* GeH(NH2) + H3C–SiF3 insertion reaction: OrbMol (a learned potential, on PBE0 structures) insertion barrier ΔE‡ 124.44 kJ/mol, reaction energy ΔE -45.93 kJ/mol
* Al diffusion step at a thick rough interface between Si(001) and SiO2 (model C, -1.4% strain, O→Si⁴⁺→O pathway around site 14, Si-O-Si 132° and 160°): HSE06 (VASP, on relaxed structures) formation energy with the atom's chemical potential taken in crystalline Si 1.97 eV, migration barrier 2.27 eV